Task: estimate the PBEsol result for the band of the O-H stretch of hydrogen-bonded OH bonded to Si (one mode per cell) at the reacting site after the step O-H* + HfCl4 → O-HfCl3* + HCl on amorphous SiO2 with 4.1 OH/nm² (cell area 1.5 nm²) (remark: such values missed their lab check in r2SCAN+rVV10; one small patch, and a learned potential made the glass; the product may have lower forms).
Answer: ω_harm 3317 cm-1

Q: What does HSE06 at r2SCAN's lattice give for a pair made of an iron interstitial defect and a substitutional boron atom (Fe_{i}–B_{Si}) in diamond cubic Si (space group Fd-3m, no. 227) (charge 0, C3v symmetry, local vibrational mode: the highest of 2 found about its light atoms) (remark: further local modes may be missing)?
A: The ω_harm (64-site cell, 1 k-point) is 668 cm-1.